Computed values

Within r2SCAN meta-GGA, FeTa<sub>2</sub>O<sub>6</sub> (#136) is found to have a bulk modulus of 206 GPa. La<sub>5</sub>Mo<sub>2</sub>O<sub>12</sub> (#5) was studied in r²SCAN+U, where its bulk modulus equals 136 GPa. Within r²SCAN+U, MgCo<sub>7</sub>B<sub>16</sub>O<sub>32</sub> (#5) is found to have a bulk modulus of 191 GPa. Ni<sub>47</sub>Ge<sub>16</sub>P (#139) was studied in r2SCAN meta-GGA, where its bulk modulus equals 210 GPa. Within r²SCAN+rVV10, Cd6SiTe8 (F-43m) is found to have a bulk modulus of 32 GPa. Within r²SCAN+rVV10, Ge<sub>2</sub>Te<sub>3</sub> (#148) is found to have a bulk modulus of 14 GPa. NbCoGe (#62) was studied in r2SCAN meta-GGA, where its bulk modulus equals 191 GPa. Ir2Si (Pnma) was studied in DFT-LDA, where its bulk modulus equals 321 GPa.